compound	symmetry	case	functional	E_surf [J m-2]
Pt₅Cu₃P₂ (platinum copper phosphide)	I4/mmm, No. 139	(118) slab	r2SCAN meta-GGA	1.22
HfNiAl intermetallic	Imma, No. 74	(121) slab, spin-paired calculation	r2SCAN meta-GGA	2.17
PbMg₂SnO₆ (lead magnesium tin oxide)	R3, No. 146	(011̄5) slab	r2SCAN meta-GGA	1.32
ScTa3C3	Cmcm	(110) surface	DFT (PBEsol)	2.56